Computed values

Formula & Space group & System & Theory & Remark & Result \\
\hline
Al2NiTa & No. 119 & - & DFT (PBE) & - & ΔH_f -0.2 eV atom⁻¹ \\
GeSiW & No. 107 & bismuth atom occupying a germanium lattice site, substituted fraction x = 1/9 & DFT (PBE) & doubtful: it includes the strain energy of another functional's geometry & energy of substitution 3.2 eV \\
orthorhombic barium dihydride & - & (001) surface, t_film = 3.9 Å & DFT (PBE) & - & electron affinity 1.3 eV \\
WMo3S8 & P-6m2 & - & SevenNet-0+D3(BJ) (machine-learned potential) & - & stiffness matrix element C44 15.21 GPa \\
CuHgI4Li & No. 16 & - & PBE+D3(BJ) & - & ΔH_f -0.8 eV atom⁻¹ \\
L10 NiPt & - & (110) surface, t_film = 7.6 Å & DFT (PBEsol) & - & work function φ 5.4 eV \\
GaIn2Se3 & No. 1 & 2D sheet, 2 ML & PET-MAD-S 1.6+D3(BJ) (machine-learned potential) & - & cleaving energy 0.3 J m⁻² \\
C2Hf3N & No. 12 & (100) surface, t_film = 13.7 Å & r²SCAN+rVV10 & - & work function φ 2.9 eV \\
HgPd2Pt & No. 12 & - & MACE-MPA-0 (machine-learned potential) & - & shear modulus (VRH average) 41.30 GPa; Hill Young's modulus E_H 113.7 GPa; VRH Poisson's ratio 0.376; isotropic aggregate V_P 3.708 km/s; S-wave velocity of the polycrystalline material 1.653 km/s; Debye temperature from elastic constants 217.2 K \\
LaYAl2O6 & P4/mmm & - & MACE-MPA-0+D3(BJ) (machine-learned potential) & - & ΔH_mix relative to LaAlO3 (Pm-3m) and YAlO3 (Pm-3m) 3.235 meV/atom \\
FeSi-type RuSi & P213 & neutral Ru vacancy, 32-atom cell, Si-rich & DFT-LDA & - & formation energy 0.2 eV \\
Ge2Pd6Si & No. 174 & - & PET-OMAD-S (machine-learned potential) & - & compression modulus 169 GPa \\